Simulation summary

(101̄0)-oriented AlIn₂Ga₃As₆ surface (space group P31m), 6.1 Å film; PBEsol+D3(BJ); calculated E_g (direct) 1.206 eV
MgGeCS (space group Pmm2), neutral S-on-Ge antisite, 32-atom cell, from the pure elements; PBE+D3(BJ) (remark: doubtful: it includes the strain energy of another functional's geometry); defect formation energy 1.57 eV
(112̄0)-oriented ferrous selenide surface (space group P6₃/mmc), 5.6 Å film; PBEsol; mean nearest-neighbour (NN) spacing 2.310 Å; z_max − z_min of the slab's atomic positions 3.792 Å; smallest interatomic separation 2.271 Å
Mo₃SSe₄Te (space group Cm); PBE+D3(BJ); directionally averaged hole effective mass (harmonic mean) 0.954 mₑ